DFT results

compound  functional  remark  result
Fm-3m Co<sub>2</sub>FeAl(111) grown on Fm-3m Au(100), fit 4  r2SCAN+rVV10  -  work per unit area to separate the interface into two free surfaces 3.30 J/m²; shortest nearest-neighbour distance across the interface 2.50 angstrom; contact potential V<sub>c</sub> -1.06 eV
F-43m AlAs(110) grown on I-42d CuGaSe<sub>2</sub>(110)  r2SCAN+rVV10  -  work per unit area to separate the interface into two free surfaces 1.52 J/m²; shortest nearest-neighbour distance across the interface 2.34 angstrom; potential step due to the interface dipole -0.0445 eV
F-43m ZnSe(110) grown on P-4m2 AlInP<sub>2</sub>(100) [zincblende (110)]  r2SCAN+rVV10  -  work per unit area to separate the interface into two free surfaces 1.65 J/m²; shortest nearest-neighbour distance across the interface 2.32 angstrom; potential step due to the interface dipole -0.147 eV
Fm-3m SrTe(100) on P-4m2 Ga2AsP(100) [zincblende (110)]  r2SCAN+rVV10  -  work per unit area to separate the interface into two free surfaces 0.357 J/m²; shortest nearest-neighbour distance across the interface 2.82 angstrom; potential step due to the interface dipole -1.01 eV
Pnnm CuSe<sub>2</sub>(001) grown on Cmc2<sub>1</sub> WP<sub>2</sub>(010)  r2SCAN+rVV10  -  work per unit area to separate the interface into two free surfaces 1.30 J/m²; shortest nearest-neighbour distance across the interface 2.24 angstrom; contact potential V<sub>c</sub> 0.159 eV
Fm-3m KBr(100) grown on P6<sub>3</sub>/mmc MoTe<sub>2</sub>(0001)  r2SCAN+rVV10  -  work per unit area to separate the interface into two free surfaces 0.215 J/m²; shortest nearest-neighbour distance across the interface 3.73 angstrom; potential step due to the interface dipole -0.266 eV
I4/mcm Ba<sub>3</sub>SiO<sub>5</sub>(112) grown on Pnnm InS(100)  r2SCAN+rVV10  -  work per unit area to separate the interface into two free surfaces 0.485 J/m²; shortest nearest-neighbour distance across the interface 2.01 angstrom; potential step due to the interface dipole -2.46 eV
F-43m TiPtGe(100) grown on I4<sub>1</sub>/amd Mg<sub>2</sub>NF(001)  r2SCAN+rVV10  -  work per unit area to separate the interface into two free surfaces 2.24 J/m²; shortest nearest-neighbour distance across the interface 2.05 angstrom; potential step due to the interface dipole 2.34 eV
P-4m2 CdZnTe<sub>2</sub>(112) [zincblende (110)] grown on C2/m SrBi<sub>2</sub>O<sub>4</sub>(100)  r2SCAN+rVV10  -  work per unit area to separate the interface into two free surfaces 0.317 J/m²; shortest nearest-neighbour distance across the interface 2.32 angstrom; potential step due to the interface dipole 1.32 eV
R-3m PdCoO2(0001) on Pnma PbBi2S4(001), fit 2  r2SCAN+rVV10  this method failed a lab check: work of separation  work per unit area to separate the interface into two free surfaces 2.64 J/m²
Fm-3m Pt(111) grown on Pm-3m HoRh(111)  r2SCAN+rVV10  -  work per unit area to separate the interface into two free surfaces 4.06 J/m²; shortest nearest-neighbour distance across the interface 2.68 angstrom; contact potential V<sub>c</sub> 1.87 eV
P6<sub>3</sub>/mmc WS<sub>2</sub>(0001) grown on R-3m Bi<sub>2</sub>Te<sub>3</sub>(0001)  r2SCAN+rVV10  -  work per unit area to separate the interface into two free surfaces 0.251 J/m²; shortest nearest-neighbour distance across the interface 3.57 angstrom; potential step due to the interface dipole 0.0712 eV
P-3m1 Ho<sub>2</sub>O<sub>2</sub>Se(0001) grown on P-3m1 CaMg<sub>2</sub>As<sub>2</sub>(0001)  r2SCAN+rVV10  -  work per unit area to separate the interface into two free surfaces 0.795 J/m²; shortest nearest-neighbour distance across the interface 2.09 angstrom; potential step due to the interface dipole -0.268 eV
P-62m Pt<sub>2</sub>Ge(10-10) grown on Im-3m Fe(110)  r2SCAN+rVV10  -  work per unit area to separate the interface into two free surfaces 4.11 J/m²; shortest nearest-neighbour distance across the interface 2.47 angstrom; contact potential V<sub>c</sub> 0.00162 eV
Pnnm CuSe2(010) on Fm-3m ZrO2(110)  r2SCAN+rVV10  this method failed a lab check: work of separation  work per unit area to separate the interface into two free surfaces 0.620 J/m²
Fd-3m Si(110) grown on Pnma CsPbBr<sub>3</sub>(010), fit 2  r2SCAN+rVV10  -  work per unit area to separate the interface into two free surfaces 0.930 J/m²; shortest nearest-neighbour distance across the interface 2.31 angstrom; potential step due to the interface dipole -0.203 eV
P-4m2 AlGaAs<sub>2</sub>(100) [zincblende (110)] grown on P-3m1 BaMg<sub>2</sub>Bi<sub>2</sub>(10-11)  r2SCAN+rVV10  -  work per unit area to separate the interface into two free surfaces 0.605 J/m²; shortest nearest-neighbour distance across the interface 2.58 angstrom; potential step due to the interface dipole 1.11 eV
Fm-3m Au(100) grown on Pbam PbZrO<sub>3</sub>(001)  r2SCAN+rVV10  this method failed a lab check: work of separation  work per unit area to separate the interface into two free surfaces 1.12 J/m²
F-43m ZnSe(110) grown on P4/nmm SnO(001)  r2SCAN+rVV10  -  work per unit area to separate the interface into two free surfaces 0.365 J/m²; shortest nearest-neighbour distance across the interface 2.75 angstrom; potential step due to the interface dipole 0.805 eV
I-42d ZnGeP<sub>2</sub>(100) grown on C2/c BiO<sub>2</sub>(100)  r2SCAN+rVV10  -  work per unit area to separate the interface into two free surfaces 2.21 J/m²; shortest nearest-neighbour distance across the interface 1.75 angstrom; potential step due to the interface dipole -0.180 eV
P-3m1 Sc2C(0001) on R-3m RbLuO2(0001)  r2SCAN+rVV10  this method failed a lab check: work of separation  work per unit area to separate the interface into two free surfaces 0.260 J/m²
R-3m PtTe(0001) on I41/amd ZrSiO4(100)  r2SCAN+rVV10  this method failed a lab check: work of separation  work per unit area to separate the interface into two free surfaces 0.366 J/m²
R-3m PtCoO<sub>2</sub>(01-12) grown on I-42d AgGaTe<sub>2</sub>(101)  r2SCAN+rVV10  this method failed a lab check: work of separation  work per unit area to separate the interface into two free surfaces 0.983 J/m²
Pnma Pt<sub>3</sub>Ge<sub>2</sub>(100) grown on P4<sub>2</sub>/nmc Nb<sub>4</sub>O<sub>5</sub>(100)  r2SCAN+rVV10  -  work per unit area to separate the interface into two free surfaces 3.52 J/m²; shortest nearest-neighbour distance across the interface 2.15 angstrom; contact potential V<sub>c</sub> 0.993 eV
P6<sub>3</sub>mc PbI<sub>2</sub>(0001) grown on R-3c Al<sub>2</sub>O<sub>3</sub>(0001)  r2SCAN+rVV10  -  work per unit area to separate the interface into two free surfaces 0.347 J/m²; shortest nearest-neighbour distance across the interface 2.99 angstrom; potential step due to the interface dipole -1.22 eV
Fd-3m Si(110) grown on R-3m Ba<sub>3</sub>P<sub>2</sub>O<sub>8</sub>(0001)  r2SCAN+rVV10  -  work per unit area to separate the interface into two free surfaces 0.226 J/m²; shortest nearest-neighbour distance across the interface 3.55 angstrom; potential step due to the interface dipole 0.811 eV
Fm-3m ScB<sub>12</sub>(110) grown on F-43m SiC(110)  r2SCAN+rVV10  this method failed a lab check: work of separation  work per unit area to separate the interface into two free surfaces 4.15 J/m²
R-3m SnSb<sub>2</sub>Te<sub>4</sub>(0001) grown on R-3 CaPtF<sub>6</sub>(01-12)  r2SCAN+rVV10  -  work per unit area to separate the interface into two free surfaces 0.160 J/m²; shortest nearest-neighbour distance across the interface 2.98 angstrom; potential step due to the interface dipole 0.119 eV
Pnma Ir<sub>2</sub>Si(001) grown on Fm-3m Cu(111), fit 3  r2SCAN+rVV10  -  work per unit area to separate the interface into two free surfaces 3.30 J/m²; shortest nearest-neighbour distance across the interface 2.37 angstrom; contact potential V<sub>c</sub> 0.0467 eV
Pm-3m NiAl(111) grown on P2<sub>1</sub>/m Zn<sub>3</sub>Mo<sub>2</sub>O<sub>9</sub>(001)  r2SCAN+rVV10  this method failed a lab check: work of separation  work per unit area to separate the interface into two free surfaces 2.07 J/m²
F-43m YNiBi(110) grown on Fm-3m MgO(100), fit 2  r2SCAN+rVV10  -  work per unit area to separate the interface into two free surfaces 0.647 J/m²; shortest nearest-neighbour distance across the interface 2.35 angstrom; potential step due to the interface dipole 1.28 eV
P6<sub>3</sub>/mmc PdTe(10-11) grown on P2<sub>1</sub>/c As<sub>2</sub>Se<sub>3</sub>(010)  r2SCAN+rVV10  this method failed a lab check: work of separation  work per unit area to separate the interface into two free surfaces 0.684 J/m²